formula	symmetry	method	lowest d–d excitation energy from the Bethe–Salpeter equation [eV]
WSi2O6	C2/c, No. 15	the spin-polarised Bethe-Salpeter equation (on G0W0's levels from HSE06)	0.27